Simulation summary

According to PBEsol, Ga4AlN2P3 [No. 160] has a single-crystal elastic constant C33 of 229.8 GPa, a single-crystal elastic constant C44 of 49.85 GPa, a ν_VRH of 0.285, an empirically estimated Vickers hardness of 7.820 GPa, a polycrystalline longitudinal sound velocity of 6.320 km/s and a polycrystalline transverse sound velocity of 3.467 km/s.
At the PBEsol level, CuAu-ordered CuInS2 [No. 115] shows a single-crystal elastic constant C33 of 97.09 GPa, a single-crystal elastic constant C44 of 35.64 GPa and a ν_VRH of 0.345.
According to HSE06, Ni12ZnSb3 [P4/mmm] has a single-crystal elastic constant C33 of 259.7 GPa, a single-crystal elastic constant C44 of 101.2 GPa and a ν_VRH of 0.306.
According to PBEsol, SrMgGaGe2 [No. 119] has a single-crystal elastic constant C33 of 82.99 GPa, a single-crystal elastic constant C44 of 15.87 GPa, a ν_VRH of 0.317, a polycrystalline longitudinal sound velocity of 4.050 km/s, a polycrystalline transverse sound velocity of 2.096 km/s and a Debye temperature from elastic constants of 249.5 K.
At the PBEsol level, LaVN2 [No. 152] shows a single-crystal elastic constant C33 of 258.6 GPa, a single-crystal elastic constant C44 of 62.50 GPa, a ν_VRH of 0.322, a polycrystalline longitudinal sound velocity of 6.046 km/s, a polycrystalline transverse sound velocity of 3.097 km/s and a Debye temperature from elastic constants of 423.4 K.
According to PBEsol, Cu2InAlTe4 [No. 121] has a single-crystal elastic constant C33 of 75.24 GPa, a single-crystal elastic constant C44 of 31.08 GPa, a ν_VRH of 0.315, a polycrystalline longitudinal sound velocity of 3.851 km/s, a polycrystalline transverse sound velocity of 2.001 km/s and a Debye temperature from elastic constants of 219.2 K.
According to HSE06, LaScHfPt2 [No. 119] has a single-crystal elastic constant C33 of 154.5 GPa, a single-crystal elastic constant C44 of 14.20 GPa and a ν_VRH of 0.387.
At the r2SCAN level, HfTi3Zr4O4 [No. 156] shows a single-crystal elastic constant C33 of 312.4 GPa, a single-crystal elastic constant C44 of 105.7 GPa, an energy relative to the composition-weighted average of HfZrO and TiZrO in their P3m1 forms of 5.278 meV atom⁻¹, a ν_VRH of 0.256, a polycrystalline longitudinal sound velocity of 6.648 km/s and a polycrystalline transverse sound velocity of 3.806 km/s.